crystal & symmetry & system & theory & remark & result \\
\hline
Ag$_{5}$Pd & Cmmm & - & PBEsol & - & density of states within about 0.4 eV of the Fermi energy 0.277 states/eV per atom \\
Ba$_{3}$O$_{7}$Rh$_{2}$ & I4/mmm & neutral Ba vacancy (V$_\text{Ba}$) (12-fold site), 24-atom cell & PBEsol & - & density of states within about 0.4 eV of the Fermi energy 0.644 states/eV per atom; electron spin polarization in an energy window around E$_{F}$ -19.42 %; total spin moment per cell 5.431 μB; maximum atom-resolved spin moment 0.655 μB \\
Mo$_{3}$NbSe$_{6}$Te$_{2}$ & P3m1 & neutral Se self-interstitial (Se$_\text{i}$), 36-atom cell & r2SCAN+rVV10 & - & density of states within about 0.4 eV of the Fermi energy 0.250 states/eV per atom \\
Cu$_{2}$InNi & P4/nmm & - & HSE06 & - & density of states within about 0.4 eV of the Fermi energy 0.308 states/eV per atom \\
Al$_{4}$C$_{5}$Ta$_{2}$ & C2/m & neutral Al vacancy (V$_\text{Al}$) (4-fold site), 33-atom cell & r2SCAN+SOC & - & density of states within about 0.4 eV of the Fermi energy 0.281 states/eV per atom \\
BaCa$_{2}$In$_{2}$Mg$_{2}$ & R$\bar{3}$m & Pb on the In site (Pb$_\text{In}$), 1 in 8 & PBEsol+D3(BJ) & - & density of states within about 0.4 eV of the Fermi energy 0.583 states/eV per atom \\
CdMg$_{4}$ZnZr$_{4}$ & Cmmm & - & LDA & - & density of states within about 0.4 eV of the Fermi energy 0.838 states/eV per atom \\
Y3Mn2Ge7 & Cmmm & Si substituting for Ge (site 2 of 4), 7.14% Si & PBEsol & - & density of states within about 0.4 eV of the Fermi energy 0.584 states/eV per atom \\
SrFe2In3 & Cmcm & - & HSE06 & not the ground state & density of states within about 0.4 eV of the Fermi energy 0.354 states/eV per atom; electron spin polarization in an energy window around E$_{F}$ -31.62 %; maximum atom-resolved spin moment 3.050 μB \\
In5AlN4P2 & P3m1 & - & r2SCAN+SOC & - & density of states within about 0.4 eV of the Fermi energy 0.081 states/eV per atom \\
Zr2Ir3PtSi4 & P-4m2 & - & HSE06 & - & density of states within about 0.4 eV of the Fermi energy 0.273 states/eV per atom \\
LaSi$_{4}$Sr & I$\bar{4}$m2 & neutral Sr vacancy (V$_\text{Sr}$), 30-atom cell & r2SCAN+SOC & - & density of states within about 0.4 eV of the Fermi energy 0.286 states/eV per atom \\
PtNi7Ge8 & Cm & - & LDA & - & density of states within about 0.4 eV of the Fermi energy 0.335 states/eV per atom \\
Hf$_{2}$NbS$_{10}$Zr$_{2}$ & P$\bar{3}$m1 & neutral Nb self-interstitial (Nb$_\text{i}$), 45-atom cell & LDA & - & density of states within about 0.4 eV of the Fermi energy 0.372 states/eV per atom \\
Cu$_{7}$PdSr$_{8}$ & Pmm2 & middle pair & AM05 & - & density of states within about 0.4 eV of the Fermi energy 0.528 states/eV per atom \\
MgNiSi & I4/mmm & Al substituting for Si, 1 in 10 & PBEsol & - & density of states within about 0.4 eV of the Fermi energy 0.509 states/eV per atom \\
Nb8MoRh7 & Fmmm & close pair & HISS & - & density of states within about 0.4 eV of the Fermi energy 0.677 states/eV per atom \\
Mo$_{6}$Ta$_{9}$V & Cm & far pair & LDA & - & density of states within about 0.4 eV of the Fermi energy 0.921 states/eV per atom \\
Sb$_{2}$TiV$_{5}$ & P$\bar{4}$m2 & neutral antisite vanadium on the Ti sublattice, 32-atom cell & r²SCAN & - & density of states within about 0.4 eV of the Fermi energy 0.942 states/eV per atom \\
B$_{2}$BaIr$_{2}$ & I4/mmm & neutral Ba vacancy (V$_\text{Ba}$), 25-atom cell & r2SCAN+rVV10 & - & density of states within about 0.4 eV of the Fermi energy 0.288 states/eV per atom \\
MgYPt6 & P4/mmm & neutral Y-on-Pt antisite (next to 4 Mg and 8 Pt), 32-atom cell & r²SCAN & - & density of states within about 0.4 eV of the Fermi energy 0.589 states/eV per atom \\
3R-NbS$_{2}$ & R3m & - & optPBE-vdW & - & density of states within about 0.4 eV of the Fermi energy 0.728 states/eV per atom \\
B$_{6}$Lu$_{2}$Mg & P6/mmm & - & HSE03 & - & density of states within about 0.4 eV of the Fermi energy 0.191 states/eV per atom \\
AgAu$_{2}$SrZn$_{2}$ & P$\bar{3}$m1 & - & r²SCAN & doubtful & density of states within about 0.4 eV of the Fermi energy 0.386 states/eV per atom \\